formula  functional  remark  valence offset (film less substrate) [eV]  conduction offset (film less substrate) [eV]
KBr(100)/AgInO2(01-12) interface  r2SCAN+rVV10 with HSE06 band edges  -  -1.21  2.68
P42/mnm Bi2MgO6(110) on P41212 SiO2(100)  r2SCAN+rVV10 with HSE06 band edges  -  0.176  -6.31
Fm-3m NaCl(100) on P42/nmc HgI2(001)  r2SCAN+rVV10 with HSE06 band edges  -  -1.31  3.60
P-3m1 MgBr2(0001) on P-3m1 Ag2BaS2(0001)  r2SCAN+rVV10 with HSE06 band edges  -  -2.71  0.762
4H SiC(0001)B/MnPS3(001) interface, coincidence cell 2  r2SCAN+rVV10 with HSE06 band edges  -  2.01  2.17
NaTmS2(10-14)/WSe2(0001) interface  r2SCAN+rVV10 with HSE06 band edges  4f levels left out  -0.637  1.11
Fm-3m Na2O(111) on P-3m1 CaMg2N2(0001)  r2SCAN+rVV10 with HSE06 band edges  -  -2.64  -2.36
WSe2(0001)/CdP2(110) interface  r2SCAN+rVV10 with HSE06 band edges  -  -0.230  -0.932
SrCl2(111)/cubic ZrO2(111) interface  r2SCAN+rVV10 with HSE06 band edges  -  -0.121  1.53
cubic CdSe(110)/Gd2Ti2O7(110) interface  r2SCAN+rVV10 with HSE06 band edges  4f levels left out  2.07  -1.03
trigonal La2O3(01-11)/LaOF(101) interface, coincidence cell 2  r2SCAN+rVV10 with HSE06 band edges  -  0.0168  -1.10
Gd2Sn2O7(110)/ferroelectric orthorhombic ZrO2(110) interface  r2SCAN+rVV10 with HSE06 band edges  4f levels left out  -0.427  -1.37
Y2Ti2O7(110)/Lu2Sn2O7(110) interface  r2SCAN+rVV10 with HSE06 band edges  -  -0.175  -0.125
hexagonal BN(0001)/GaS(0001) interface  r2SCAN+rVV10 with HSE06 band edges  -  -0.0861  3.15
ZnSiAs2(110)/SrTa2O6(001) interface  r2SCAN+rVV10 with HSE06 band edges  -  3.51  0.402
P42/m La2Pd2O5(100) on I-42d CuBS2(101)  r2SCAN+rVV10 with HSE06 band edges  -  -0.536  -0.412